{"compound": "tetradymite-type Bi2Te2Se", "space_group": "R-3m", "method": "rev-vdW-DF2", "ρ_calc [g/cm³]": 7.59, "decomposition energy ΔEd (compound minus competing phases) [meV/atom]": -10, "lab value": "density 8.08 g/cm³ (kawazulite, calculated from X-ray cell)"}